Simulation summary

When the band of the O-H stretch of OH bonded to Hf (the 3rd highest in wavenumber of 3 such; one mode per cell) at the reacting site before the step Hf-O-H* + TiCl4 → Hf-O-TiCl3* + HCl (earlier: HfCl4 binds at O-H and loses Cl as HCl, then H2O replaces the grafted group's Cl with OH, releasing HCl (three times)) on α-cristobalite SiO₂(101) surface with 4.9 single silanol groups per nm² (1.6 nm² surface cell) is calculated with DFT (PBEsol) (remark: not checked against measurements), the IR intensity per cell with the field normal to the surface is 23 km/mol. When Sc on Hf's site next to interstitial H in monoclinic HfO2 (space group P21/c) (charge +1, spin 1/2, about C1 symmetry, nucleus: Hf with 7 O at 2.05 to 2.21 Å, 2.19 Å from the atom with the most spin) is calculated with r²SCAN on HSE06 geometries (remark: the isotropic part lacks core polarization), the ¹⁷⁷Hf Fermi contact hyperfine interaction is -15.6 MHz and the ¹⁷⁷Hf dipolar HFC A_dip (A∥ = A_iso + 2A_dip) is -0.60 MHz.